Calculated properties

Crystal	System	Theory	Remark	Shortest axis of the pseudocubic unit cell [angstrom]	Intermediate pseudocubic lattice constant [angstrom]	Longest pseudocubic lattice parameter [angstrom]
antipolar orthorhombic (Pbca) ZrO2 doped with 6.25 cat.% Sc, charge-compensated by oxygen vacancies on 1.56% of the O sites	clamped to the polar phase's (111) plane at +1% biaxial strain, in its own lowest orientation, one quasi-random Zr30Sc2O63 cell	PBEsol	not checked against measurements	5.047	5.109	5.257
tetragonal (P42/nmc) HfO2 with Y on 6.25% of the cation sites, Ce on 3.12% of the cation sites and compensating vacancies on 1.56% of the O sites	stress-free, one quasi-random Hf29Y2CeO63 cell	LDA	-	5.039	5.052	5.091
antipolar orthorhombic (Pbca) Hf0.5Zr0.5O2 doped with 6.25 cat.% Y, charge-compensated by oxygen vacancies on 1.56% of the O sites	clamped to the polar phase's (001) plane at -2% biaxial strain, in its own lowest orientation, one quasi-random Hf15Zr15Y2O63 cell	PBEsol	not checked against measurements	4.949	5.148	5.256
Ce-doped t-HfO2 (P42/nmc, 6.25% Ce on cation sites)	clamped to the polar phase's (111) plane at -2% biaxial strain, in its own lowest orientation, one quasi-random Hf30Ce2O64 cell	r²SCAN	not checked against measurements; the tetragonal cell is distorted, and is tetragonal only on average	5.137	5.145	5.306